Q: What does r²SCAN give for tantalum oxyphosphate (TaO(PO4)) [Cc, no. 9]?
A: The powder SHG coefficient is 3.52 pm/V, the maximum second-order NLO coefficient d for co-polarized fundamental and SH waves is 7.66 pm/V and the Miller coefficient is 0.183 pm/V.

Task: estimate the r²SCAN+rVV10 result for rhombohedral yttrium oxychloride (600 K).
Answer: median mean free path of heat-carrying phonons 21 nm, median v_g of heat-carrying phonons 3.1 km s⁻¹ and median τ of heat-carrying phonons 6.4 ps

Task: estimate the r²SCAN + SOC result for electrons in the conduction band of matlockite-type praseodymium oxychloride.
Answer: S at carrier concentration 1e+18 cm⁻³ and T = 900 K -560 μV K⁻¹, S at carrier concentration 1e+19 cm⁻³ and T = 900 K -364 μV K⁻¹, S at carrier concentration 1e+20 cm⁻³ and T = 900 K -182 μV K⁻¹ and S at carrier concentration 1e+21 cm⁻³ and T = 900 K -103 μV K⁻¹

Q: What does r²SCAN and HSE06 give for Gd3B2O6F3 [C2/c, no. 15]?
A: The electronic dielectric constant is 3.12, the ε_0 − ε_∞ is 9.70, the real part of the refractive index is 1.77, the birefringence Δn is 0.051, the sub-bandgap reflectance is 0.077 and the electronic contribution to the polarizability is 16.0 Å³ per formula unit.

Task: estimate the HSE06 + SOC result for electrons in the conduction band of ordered In0.875Al0.125P [F-43m, no. 216].
Answer: S at carrier concentration 1e+18 cm⁻³ and T = 600 K -309 μV K⁻¹, S at carrier concentration 1e+19 cm⁻³ and T = 600 K -136 μV K⁻¹ and S at carrier concentration 1e+20 cm⁻³ and T = 600 K -58 μV K⁻¹

Task: estimate the r²SCAN result for LaMnN2 [Pmmn] (at 600 K).
Answer: median speed of the phonons responsible for heat conduction along the hardest heat-flow direction 2.8 km s⁻¹ and median phonon lifetime (heat-carrying modes, minimum-κ direction) 13 ps

Q: What does r²SCAN give for Ba2Si3O8 [P21/c] (at 600 K)?
A: The frequency at 50% cumulative lattice thermal conductivity is 57 cm-1 and the frequency at 90% cumulative lattice thermal conductivity is 601 cm-1.

Q: What does r²SCAN and r²SCAN+rVV10 give for AlGaMgSe4 [I-4, no. 82]?
A: The largest component of the Pockels tensor is 2.59 pm/V, the max. electro-optic FOM (n³r) is 32.6 pm/V and the maximum electro-optic figure of merit n³r/ε (ε along the field) is 4.09 pm/V.

Task: estimate the r²SCAN+rVV10 result for AgLaSrSe3 [Pnma, no. 62].
Answer: √⟨u²⟩ per Cartesian component for Ag at 298 K 0.123 Å, √⟨u²⟩ per Cartesian component for Sr at 298 K 0.116 Å, √⟨u²⟩ per Cartesian component for La at 298 K 0.094 Å and √⟨u²⟩ per Cartesian component for Se at 298 K 0.102 Å

Q: What does r²SCAN give for ordered Ge0.5Si0.5O2 [I-4, no. 82] (300 K)?
A: The frequency at 50% cumulative lattice thermal conductivity is 84 cm-1 and the frequency at 90% cumulative lattice thermal conductivity is 183 cm-1.

Task: estimate the r²SCAN+rVV10 result for ordered Ba0.25Sr0.25Ca0.5Se [P2/m, no. 10] (300 K).
Answer: cutoff frequency for 50% of the phonon heat transport in 100 nm grains 66 cm-1 and cutoff frequency for 90% of the phonon heat transport in 100 nm grains 125 cm-1

Task: estimate the r²SCAN result for MnCu3Se2S2 [C2, no. 5] (300 K).
Answer: cutoff frequency for 50% of the phonon heat transport in 100 nm grains 41 cm-1 and cutoff frequency for 90% of the phonon heat transport in 100 nm grains 103 cm-1

Task: estimate the r²SCAN result for CuAl2-type iron distannide (300 K).
Answer: size of cubic forces relative to harmonic forces in per cent for classical thermal motion 17, four-phonon scattering as a percentage of all scattering of heat-carrying phonons 8 and off-diagonal contribution to lattice thermal conductivity in percent 2

Task: estimate the r²SCAN result for Al3NaRb2F12 [P21/m, no. 11].
Answer: energy above hull (E_hull) 0.0 meV atom⁻¹, atomisation energy per atom 4.98 eV atom⁻¹ and D_calc 3.44 g/cc

Task: estimate the r²SCAN+rVV10 result for Gd2GeCl2 [P-3m1, no. 164] (600 K).
Answer: frequency at 50% cumulative lattice thermal conductivity 54 cm-1 and frequency at 90% cumulative lattice thermal conductivity 108 cm-1

Q: What does r²SCAN give for Th2B2C3 [Pnnm, no. 58]?
A: The average second-order on-site IFC of Th atoms is 200 N/m, the average second-order on-site IFC of B atoms is 306 N/m and the average second-order on-site IFC of C atoms is 275 N/m.

Q: What does r²SCAN+rVV10 and r²SCAN give for CdIn2Se4 [I-42m]?
A: The α_e is 0.450, the conduction-band polaron binding energy is 10 meV, the electron effective mass including polaronic renormalisation is 0.14 m_e, the hole Fröhlich coupling constant is 0.972, the hole-polaron binding energy E_b is 23 meV and the polaronic hole mass is 0.69 m_e.

Task: estimate the r²SCAN + SOC result for electrons in YWN3 [Ama2].
Answer: S at carrier concentration 1e+18 cm⁻³ and T = 900 K -651 μV K⁻¹, S at carrier concentration 1e+19 cm⁻³ and T = 900 K -453 μV K⁻¹, S at carrier concentration 1e+20 cm⁻³ and T = 900 K -255 μV K⁻¹ and S at carrier concentration 1e+21 cm⁻³ and T = 900 K -75 μV K⁻¹

Q: What does r²SCAN + SOC give for electrons in rock-salt HfC [Fm-3m] (remark: The undoped crystal's own electrons and holes change the coefficient by 10 μV/K or more up to 10²¹ per cm³ at 300 K, up to 10²¹ at 600 K and up to 10²¹ at 900 K, and the second set's often at heavier doping and lower temperature too. Those values hang on the overlap, and on giving electrons and holes the same relaxation time. r2SCAN can close a real gap. HSE06 gives these bands no gap)?
A: The S at carrier concentration 1e+18 cm⁻³ and T = 300 K is -11 μV K⁻¹, the S at carrier concentration 1e+19 cm⁻³ and T = 300 K is -11 μV K⁻¹, the S at carrier concentration 1e+20 cm⁻³ and T = 300 K is -12 μV K⁻¹ and the S at carrier concentration 1e+21 cm⁻³ and T = 300 K is -11 μV K⁻¹.

Task: estimate the r²SCAN+U result for VOF [Pmn21].
Answer: total magnetic moment per atom 0.67 Bohr magnetons per atom

Task: estimate the r²SCAN+U and HSE06 result for Ti3Zn2MgO8 [C2/m, no. 12].
Answer: largest ω_LO among the polar modes 728 cm-1

Q: What does r²SCAN + SOC give for holes in Al2Se3 [Cc]?
A: The S at carrier concentration 1e+18 cm⁻³ and T = 300 K is 621 μV K⁻¹, the S at carrier concentration 1e+19 cm⁻³ and T = 300 K is 423 μV K⁻¹, the S at carrier concentration 1e+20 cm⁻³ and T = 300 K is 230 μV K⁻¹ and the S at carrier concentration 1e+21 cm⁻³ and T = 300 K is 73 μV K⁻¹.

Task: estimate the r²SCAN+U and HSE06 result for RuCoSr3O6 [C2/c, no. 15].
Answer: ν of the strongest IR band 538 cm-1, I_IR of the strongest band 1194 km/mol, total integrated IR intensity 7401 km/mol and largest ω_LO among the polar modes 667 cm-1

Task: estimate the r²SCAN result for Fe2Cu2Sr3O5Se2 [I4/mmm, no. 139].
Answer: average volume per atom 15.1 Å3/atom

Task: estimate the r²SCAN result for antiperovskite AlSc3C [Pm-3m, no. 221].
Answer: pressure coefficient of the highest-frequency mode 6.7 cm-1/GPa, −d ln ω_max/d ln V 1.51, γ_min for phonon modes with ω ≥ 50 cm-1 0.6 and modulus of volume elasticity 106 GPa

Task: estimate the r²SCAN result for half-Heusler NbIrGe [F-43m].
Answer: max. thickness-shear k² 0.1 %, maximum clamped-film piezoelectric constant e_31,f 0.14 C m⁻² and energy-harvesting figure of merit FOM_max 0.08 GPa

Task: estimate the r²SCAN result for B2 rhodium aluminide [Pm-3m, no. 221].
Answer: pressure coefficient of the highest-frequency mode 3.0 cm-1/GPa, −d ln ω_max/d ln V 2.21, γ_min for phonon modes with ω ≥ 50 cm-1 2.21 and modulus of volume elasticity 214 GPa

Q: What does r²SCAN+rVV10 give for SnGaBa2P [P21/m, no. 11]?
A: The average volume per atom is 34.4 Å3/atom.

Task: estimate the r²SCAN result for rubidium perchlorate (RbClO4) [Pnma, no. 62].
Answer: √⟨u²⟩ per Cartesian component for Rb at 0 K 0.057 Å, √⟨u²⟩ per Cartesian component for Cl at 0 K 0.055 Å and √⟨u²⟩ per Cartesian component for O at 0 K 0.082 Å

Task: estimate the r²SCAN + SOC result for electrons in the conduction band of copper cadmium germanium selenide (Cu2CdGeSe4) [Pc, no. 7] (remark: The undoped crystal's own electrons and holes change the coefficient by 10 μV/K or more up to 10¹⁸ per cm³ at 600 K and up to 10¹⁹ at 900 K, and the second set's often at heavier doping and lower temperature too. Those values hang on the gap, and on giving electrons and holes the same relaxation time. r2SCAN usually makes a gap too narrow. HSE06 gives these bands a gap of 0.85 eV).
Answer: maximum PF/τ at 300 K with a Seebeck coefficient of at least 100 μV/K in magnitude 0.76 ×10¹⁰ W/(m K² s) and maximum PF/τ at 600 K with a Seebeck coefficient of at least 100 μV/K in magnitude 2.4 ×10¹⁰ W/(m K² s)

Q: What does r²SCAN+rVV10 and r²SCAN give for C10H10LiNO3 [C2, no. 5]?
A: The max. longitudinal piezo coefficient e is 0.14 C m⁻², the magnitude of the hydrostatic piezoelectric strain constant is 6.0 pC/N, the highest thickness coupling coefficient k_t² is 2.1 %, the maximum clamped-film piezoelectric constant e_31,f is 0.14 C m⁻² and the energy-harvesting figure of merit FOM_max is 0.54 GPa.

Task: estimate the PBEsol on HSE06 bands + SOC result for hole carriers in tetragonal barium peroxide (remark: At their thermal speed the carriers would travel less than 0.5 nm between collisions, so transport in bands, which the calculation assumes, doesn't hold).
Answer: highest phonon energy ħω_max 110 meV